Calculated properties

formula; space group; system; theory; remark; result
FeCoPd; Imm2; -; PBEsol; -; "density of states within about 0.2 eV of the Fermi energy 1.092 states/eV per atom; mean Fermi speed 2.504 10⁵ m/s; spin polarization near E_F -74.47 %; highest spin magnetic moment among all atomic sites 2.754 μ_B; isotropically averaged Drude plasma energy 5.730 eV; directionally averaged resistivity–mean free path product 7.997 10⁻¹⁶ Ω m²"
C2 Ca1 Hf1 Ni2; No. 115; -2% biaxial strain in the (001) plane; AM05; doubtful; strain energy 14.78 meV atom⁻¹
Ga1 N3 Sc2; No. 164; -; PET-OMAD-S (machine-learned potential); -; cell volume per atom 10.6 A^3/atom
Cu3 Ga1 Ni3 Ta1; No. 47; -1.6% uniaxial strain along [100]; PBEsol; -; cell volume per atom 12.0 A^3/atom
RuCo4Si10; Immm; -; PBE; -; density of states within about 0.4 eV of the Fermi energy 0.422 states/eV per atom
Pb1 Sn1; No. 166; started as R3m; WC; -; calculated E_gap 0.00 eV
O2 Pd1; No. 141; -; PBEsol; -; formation energy per atom -0.22 eV/atom
Al3 Ir1 Mn3 Sn1; No. 187; -0.8% biaxial strain in the (0001) plane; MACE-MPA-0 (machine-learned potential); -; "strain energy 1.201 meV atom⁻¹; direction-averaged in-plane stress σ_ip (positive for tension) -1.688 GPa"
N3 Ta1 W2; No. 190; +1.2% biaxial strain in the (0001) plane; PBE; -; cell volume per atom 10.7 A^3/atom
GeSi4C5; P3m1; on the lattice of SnSi4C5; PBE; -; calculated E_g (direct) 3.042 eV
half-Heusler ZrCoBi; -; -; PBEsol; -; formation energy per atom -0.52 eV/atom
ordered Ta0.4Nb0.6N; No. 187; +2.4% biaxial strain in the (0001) plane; PBEsol; -; "cell parameter a 3.001 Å; lattice parameter c 14.20 Å; calculated density 10.66 g/cm³; mean nearest-neighbour (NN) spacing 2.237 Å; shortest Ta–neighbor distance in the first coordination shell 2.234 Å; longest Ta–X distance (X = first-shell neighbor) 2.243 Å"
ordered MoS1.25Te0.75; No. 6; +3% uniaxial strain along [010]; PET-MAD-S 1.6+D3(BJ) (machine-learned potential); -; cell volume per atom 21.1 A^3/atom
Al1 B2 N3; No. 42; -; r2SCAN+rVV10; -; calculated E_gap 3.38 eV
Cu1 In1; No. 166; -; LDA; doubtful: it includes the strain energy of another functional's geometry; energy relative to the P3m1 phase -47.23 meV atom⁻¹
O6 Ru1 Sc1 Sr2; No. 148; -; AM05; -; magnetic moment 0.28 μB per atom
SnGe4Se2Te3; Cm; -; PBEsol; -; formation energy per atom -0.18 eV/atom
Sn3Si5; P3m1; -; PET-MAD-S 1.6 (machine-learned potential); -; bulk modulus B_0 63 GPa
O2 Sn1 Zn1; No. 99; -; PBE+D3; -; cell volume per atom 16.4 A^3/atom
IrO2; P42/mnm; +1% uniaxial strain along [001]; PBE; -; average transverse strain -0.342 %
ordered Ba0.5Ca0.5TiO3; No. 6; at 12 GPa; PBEsol; -; m_e* 0.53 mₑ
InGaO3; P63/mmc; -; PBE; -; ε_s 13.3
ordered Ta0.5Nb0.5ZrSi2; No. 47; -; PET-MAD-S 1.6 (machine-learned potential); -; formation energy per atom -0.38 eV/atom
Cd2 S6 Se1 Zn5; No. 160; -; Stillinger-Weber (force field); -; bulk modulus B_0 82 GPa